* Hf3Sn5S12 (R-3m), element: Sn: r2SCAN+rVV10 range of ¹¹⁹Sn Mössbauer isomer shifts across sites 2.18 mm/s, peak separation of the ¹¹⁹Sn quadrupole doublet 1.68 mm/s